Simulation summary

EuSiTeO6 (P312, No. 149) was studied in r2SCAN meta-GGA, where its Te 5s PDOS per atom integrated over occupied states equals 0.9, its occupied Te 5s band center relative to the Fermi level equals -13.23 eV, its Te 5p PDOS per atom integrated over occupied states equals 1.3, its occupied Te 5p band center relative to the Fermi level equals -9.16 eV, its O 2p PDOS per atom integrated over occupied states equals 4.8 and its occupied O 2p band center relative to the Fermi level equals -6.32 eV.
Within r2SCAN meta-GGA, HfPdAs2 (P4/nmm, No. 129) is found to have an unscreened Drude plasma energy of 5.13 eV, a smallest eigenvalue of the unscreened plasma frequency tensor of 3.51 eV, a lowest volume plasmon energy Ep of 18.48 eV, a localised surface plasmon Q factor (−ε1/ε2) for 633 nm light of 0.35, a solar absorptance αs (opaque) of 37 % and a T_lum (film thickness 10 nm) of 24 %.
CaMn5Cl12 (C2/m, No. 12) was studied in r2SCAN+U+rVV10, where its K0 equals 23 GPa.
Fe4OF7 (P21, No. 4) was studied in HSE06 hybrid DFT, where its theoretical bandgap energy equals 1.9 eV.
Within r2SCAN meta-GGA, Rh7In3 (C2/m, No. 12) is found to have an ε2 at 3 eV excluding the intraband (Drude) term of 13 and an ε2 at 5 eV excluding the intraband (Drude) term of 6.6.
Within r2SCAN+U, YCoW2O8 (P2, No. 3) is found to have an E(VB) − E(VB−1) in the spin channel of the valence-band maximum of 0.05 eV.
In8GaBi6 (R-3, No. 148) was studied in r2SCAN+rVV10, where its Fermi-level density of states equals 0.33 per eV per atom.
Within r2SCAN+rVV10, AgAuH2F8 (C2/m) is found to have an electron effective mass m* of 2.40 m_0.